{"formula": "quartz (silica)", "sg": "P3₂21, #154", "case": "pair made of Zr incorporated on the Si sublattice and an O vacancy, charge -1, spin 1/2, about C1 symmetry, nucleus: Si with 3 O at 1.68 Å, 2.66 Å from the atom with the most spin", "xc": "HSE", "spin density integrated over the atom's Voronoi cell [electrons]": 0.120, "s-projected spin magnetization within the atom's PAW sphere [electrons]": -0.008, "site-projected net spin of p character (PAW sphere) [electrons]": 0.009, "integrated d spin density inside the atomic PAW sphere [electrons]": 0.012}
{"formula": "diamond cubic silicon", "case": "W interstitial, charge +1, spin 1/2, about C3v symmetry, nucleus: Si with 4 Si at 2.34 to 2.35 Å, 4.84 Å from the atom with the most spin", "xc": "DD-PBE0 on HSE06 geometries", "remark": "sensitive to the k-mesh", "spin density integrated over the atom's Voronoi cell [electrons]": 0.049}